Calculated properties

otherwise hydrogen-terminated 4H-SiC(0001) surface with steps one bilayer high, reaction GeH4(g) → GeH3* + H* (dissociative adsorption; GeH3 goes to the C atom and H to the Si atom) at an atom of a step's edge and a top atom bonded to it (bare C and bare Si), 2.62 nm² supercell / transition-state theory on rev-vdW-DF2//r2SCAN+rVV10 (remark: r2SCAN+rVV10 missed its lab check on barriers) / lg(r/s⁻¹) per free surface site, gas → TS, 1 Torr, 1100 °C 2.8 / lg(r/s⁻¹) per free surface site, gas → TS, 1 Torr, 1350 °C 2.9 / lg(r/s⁻¹) per free surface site, gas → TS, 1 Torr, 1600 °C 2.9 / log10 of the rate coefficient in s⁻¹ for crossing the barrier out of the adsorbed state at 1100 °C 10.7
amorphous In-Ga-Zn oxide (In:Ga:Zn = 2:2:1), O atom (bonded to 2 In, 1 Ga and 1 Zn; 3.18 Å from the defect) at interstitial H (charge +1; as a hydroxyl; nearest metals In at 2.3 Å, Ga at 2.6 Å, In at 2.6 Å, In at 2.7 Å and Ga at 2.9 Å) / LAK on r2SCAN geometries (remark: such values missed their lab check; a learned potential made the glass) / C_Q (e²qQ/h) of ¹⁷O 2.22 MHz
MgCp2 adsorbed on bare Ge(100), with buckled dimers (p(2×2)), intact molecule, surface coverage 0.78 nm^-2 / ωB97M-V//r2SCAN+rVV10 (remark: the same calculation in r2SCAN+rVV10 missed its lab check; partly dissociated, with a bond stretched by over 18%) / binding energy to the surface (negative if bound) -1.48 eV
MgO, complex formed by a vacancy on the O sublattice and a Li substitutional on Mg, most stable configuration of each charge state / r2SCAN meta-GGA (remark: not checked against measurements) / P_min (q = -1, EF at VBM), lowest principal value of the elastic dipole tensor Pij (P > 0 for expansion) 2.2 eV / intermediate principal value of the force dipole tensor (elastic dipole, positive for dilation of the crystal) in the -1 charge state, EF at the valence band top 2.5 eV / elastic dipole tensor, max. principal value (q = -1, EF at VBM, > 0 for expansion) 2.5 eV